* Sc2TiRu3Si3 (Amm2), (010) surface, 5.8 Å film: r2SCAN+rVV10 density of states within about 0.2 eV of the Fermi level 0.785 states/eV per atom
* PtCeSi (#109), (100) surface plane, slab thickness = 6.1 Å: GAM density of states within about 0.2 eV of the Fermi level 5.221 states/eV per atom
* Cu<sub>3</sub>Ni<sub>2</sub>Pt (#156), (11-20) surface plane, slab thickness = 6.5 Å: HSE06 hybrid DFT density of states within about 0.2 eV of the Fermi level 0.271 states/eV per atom, spin polarisation near the Fermi level -12.90 %, largest spin moment on one atom 1.107 μB
* RhCo3 (P4/mmm): DFT-LDA density of states within about 0.2 eV of the Fermi level 1.575 states/eV per atom, mean Fermi velocity 2.606 10⁵ m/s, spin polarisation near the Fermi level -16.09 %, largest spin moment on one atom 1.559 μB